Calculated properties

[r2SCAN] Hf2CoNi3Si4 (C222): electronic DOS in a window of about ±0.2 eV centered on the Fermi energy = 0.413 states/eV per atom, spin polarisation near the Fermi level = -0.77 %, maximum local spin moment = 0.995 μB
[r2SCAN+rVV10] TiReS4 (P-6m2), at 2 GPa: electronic DOS in a window of about ±0.2 eV centered on the Fermi energy = 0.694 states/eV per atom
[PBE+SOC] TaSe2, sheet, +2.4% biaxial strain in its plane: electronic DOS in a window of about ±0.2 eV centered on the Fermi energy = 0.773 states/eV per atom
[LDA (VWN)] MoVS4 (P-6m2), +1.5% biaxial strain in the (0001) plane, other dimensions held: electronic DOS in a window of about ±0.2 eV centered on the Fermi energy = 0.534 states/eV per atom, maximum local spin moment = 0.002 μB
[PBEsol] TiN (Fm-3m), on the lattice of ScN: electronic DOS in a window of about ±0.2 eV centered on the Fermi energy = 0.524 states/eV per atom, average band velocity magnitude at EF = 5.988 10⁵ m/s, Voigt–Reuss–Hill shear modulus = 113.5 GPa, Hill Young's modulus EH = 261.9 GPa, single-crystal elastic constant C11 = 238.4 GPa, single-crystal elastic constant C12 = 69.70 GPa [measured: unstrained TiN (Fm-3m): shear modulus = 173 GPa (Brillouin scattering), Young's modulus = 345 GPa; unstrained TiN (cubic, Fm-3m): C11 = 625 GPa, C12 = 165 GPa]
[WC] Ba2Sb (I4/mmm), +3.6% shear strain between [110] and [001]: electronic DOS in a window of about ±0.2 eV centered on the Fermi energy = 0.608 states/eV per atom
[LDA+SOC] Pt3NiGeSi3 (Pm), at 7.5 GPa: electronic DOS in a window of about ±0.2 eV centered on the Fermi energy = 0.271 states/eV per atom
[PBEsol] HfGe (Fm-3m): electronic DOS in a window of about ±0.2 eV centered on the Fermi energy = 0.263 states/eV per atom, average band velocity magnitude at EF = 4.891 10⁵ m/s
[PBEsol] ScZn2 (I4/mmm): electronic DOS in a window of about ±0.2 eV centered on the Fermi energy = 0.735 states/eV per atom, average band velocity magnitude at EF = 4.406 10⁵ m/s, Voigt–Reuss–Hill shear modulus = 46.85 GPa, Hill Young's modulus EH = 118.8 GPa, single-crystal elastic constant C11 = 114.4 GPa, single-crystal elastic constant C12 = 64.18 GPa
[PBE+D3(BJ)] SnGe3 (R3m): electronic DOS in a window of about ±0.2 eV centered on the Fermi energy = 0.067 states/eV per atom
[PBEsol] InGa2PBi2 (I-4m2), +3% biaxial strain in the (001) plane, other dimensions held: electronic DOS in a window of about ±0.2 eV centered on the Fermi energy = 0.173 states/eV per atom, strain energy per atom = 15.44 meV/atom, mean biaxial stress (tension positive) = 2.725 GPa
[LDA] WMoCu3Al3 (Pmm2), +1.6% uniaxial strain along [100], other dimensions held: electronic DOS in a window of about ±0.2 eV centered on the Fermi energy = 0.523 states/eV per atom